According to r²SCAN with a full core hole, the mean spectrum of 8 random O atoms in a-In-Ga-O (cation ratio In:Ga = 1:1) (defect-free, quenched sample 7, 1 eV broadening, energy scale calibrated to ZnO's measured peak) (remark: not checked against measurements; a learned potential made the glass) has a peak cross-section of the O K-edge absorption (1st of 2 peaks) of 1.01 Mb and a peak cross-section of the O K-edge absorption (2nd of 2 peaks) of 0.80 Mb. At the r²SCAN with a full core hole level, an O atom (neighbours Ga at 1.86 Å (which has 4 O), Zn at 1.98 Å (4 O), Zn at 2.06 Å (4 O), In at 2.25 Å (6 O)) in amorphous In-Ga-Zn oxide (In:Ga:Zn = 2:1:3) (defect-free, quenched sample 6, 1 eV broadening, energy scale calibrated to ZnO's measured peak) (remark: not checked against measurements; a learned potential made the glass) shows a peak cross-section of the O K-edge absorption (1st of 3 peaks) of 1.14 Mb, a peak cross-section of the O K-edge absorption (2nd of 3 peaks) of 0.93 Mb and a peak cross-section of the O K-edge absorption (3rd of 3 peaks) of 0.35 Mb. According to r²SCAN with half a core hole, an O atom (neighbours Ga at 1.86 Å (which has 4 O), Ga at 1.87 Å (4 O), Zn at 1.96 Å (4 O)) in a-Ga-Zn-O (cation ratio Ga:Zn = 1:2) (defect-free, quenched sample 5, 1 eV broadening, energy scale calibrated to ZnO's measured peak) (remark: not checked against measurements; a learned potential made the glass) has a peak cross-section of the O K-edge absorption (1st of 2 peaks) of 0.93 Mb and a peak cross-section of the O K-edge absorption (2nd of 2 peaks) of 1.43 Mb. At the r²SCAN with half a core hole level, an O atom (neighbours Ga at 1.89 Å (which has 4 O), Zn at 1.91 Å (4 O), Zn at 1.98 Å (4 O), Zn at 2.08 Å (4 O)) in a-Ga-Zn-O (cation ratio Ga:Zn = 1:5) (defect-free, quenched sample 2, 1 eV broadening, energy scale calibrated to ZnO's measured peak) (remark: not checked against measurements; a learned potential made the glass) shows a peak cross-section of the O K-edge absorption (1st of 2 peaks) of 1.45 Mb and a peak cross-section of the O K-edge absorption (2nd of 2 peaks) of 0.60 Mb.